When intermetallic AgAu2Bi in P4/mmm is calculated with r²SCAN, the ε_2 at 0.5 eV excluding the intraband (Drude) term is 62, the ε_2 at 0.75 eV excluding the intraband (Drude) term is 44, the ε_2 at 1 eV excluding the intraband (Drude) term is 46, the ε_2 at 1.25 eV excluding the intraband (Drude) term is 31, the ε_2 at 1.5 eV excluding the intraband (Drude) term is 22 and the ε_2 at 2 eV excluding the intraband (Drude) term is 22. When antimony arsenide (SbAs) in R-3m is calculated with r2SCAN+rVV10, the ε_2 at 0.5 eV excluding the intraband (Drude) term is 56, the ε_2 at 0.75 eV excluding the intraband (Drude) term is 45, the ε_2 at 1 eV excluding the intraband (Drude) term is 39, the ε_2 at 1.25 eV excluding the intraband (Drude) term is 38, the ε_2 at 1.5 eV excluding the intraband (Drude) term is 38 and the ε_2 at 2 eV excluding the intraband (Drude) term is 33. When intermetallic Pt6CuSn in P4/mmm is calculated with r²SCAN, the ε_2 at 3 eV excluding the intraband (Drude) term is 14 and the ε_2 at 5 eV excluding the intraband (Drude) term is 6.5. We ran r²SCAN on ScSbSe in P4/nmm and found that its ε_2 at 0.5 eV excluding the intraband (Drude) term is 11, its ε_2 at 0.75 eV excluding the intraband (Drude) term is 6.4, its ε_2 at 1 eV excluding the intraband (Drude) term is 6.7, its ε_2 at 1.25 eV excluding the intraband (Drude) term is 8.0, its ε_2 at 1.5 eV excluding the intraband (Drude) term is 9.8 and its ε_2 at 2 eV excluding the intraband (Drude) term is 11. We ran r²SCAN on DyRu3B2 (dysprosium ruthenium boride) in P6/mmm and found that its ε_2 at 3 eV excluding the intraband (Drude) term is 15 and its ε_2 at 5 eV excluding the intraband (Drude) term is 7.9. We ran r²SCAN on intermetallic YPd6Cu6 in Immm and found that its ε_2 at 0.5 eV excluding the intraband (Drude) term is 79, its ε_2 at 0.75 eV excluding the intraband (Drude) term is 32, its ε_2 at 1 eV excluding the intraband (Drude) term is 22, its ε_2 at 1.25 eV excluding the intraband (Drude) term is 24, its ε_2 at 1.5 eV excluding the intraband (Drude) term is 26 and its ε_2 at 2 eV excluding the intraband (Drude) term is 18. We ran r²SCAN on intermetallic Pt7Sn in Fm-3m and found that its ε_2 at 0.5 eV excluding the intraband (Drude) term is 150, its ε_2 at 0.75 eV excluding the intraband (Drude) term is 100, its ε_2 at 1 eV excluding the intraband (Drude) term is 88, its ε_2 at 1.25 eV excluding the intraband (Drude) term is 37, its ε_2 at 1.5 eV excluding the intraband (Drude) term is 27 and its ε_2 at 2 eV excluding the intraband (Drude) term is 24. When Mo2Co3Si Laves phase is calculated with r²SCAN, the ε_2 at 0.5 eV excluding the intraband (Drude) term is 93, the ε_2 at 0.75 eV excluding the intraband (Drude) term is 56, the ε_2 at 1 eV excluding the intraband (Drude) term is 51, the ε_2 at 1.25 eV excluding the intraband (Drude) term is 46, the ε_2 at 1.5 eV excluding the intraband (Drude) term is 40 and the ε_2 at 2 eV excluding the intraband (Drude) term is 35. We ran r²SCAN on MgZrZnIn in Pmmm and found that its ε_2 at 3 eV excluding the intraband (Drude) term is 15 and its ε_2 at 5 eV excluding the intraband (Drude) term is 13. When intermetallic MgCrNi6 in P4/mmm is calculated with r²SCAN, the ε_2 at 0.5 eV excluding the intraband (Drude) term is 57, the ε_2 at 0.75 eV excluding the intraband (Drude) term is 66, the ε_2 at 1 eV excluding the intraband (Drude) term is 58, the ε_2 at 1.25 eV excluding the intraband (Drude) term is 48, the ε_2 at 1.5 eV excluding the intraband (Drude) term is 50 and the ε_2 at 2 eV excluding the intraband (Drude) term is 34. We ran r²SCAN on intermetallic Mg5CuZn in P4/mmm and found that its ε_2 at 0.5 eV excluding the intraband (Drude) term is 91, its ε_2 at 0.75 eV excluding the intraband (Drude) term is 30, its ε_2 at 1 eV excluding the intraband (Drude) term is 17, its ε_2 at 1.25 eV excluding the intraband (Drude) term is 22, its ε_2 at 1.5 eV excluding the intraband (Drude) term is 30 and its ε_2 at 2 eV excluding the intraband (Drude) term is 24. When intermetallic YIr3Zn2 in P6/mmm is calculated with r²SCAN, the ε_2 at 3 eV excluding the intraband (Drude) term is 9.7 and the ε_2 at 5 eV excluding the intraband (Drude) term is 6.1.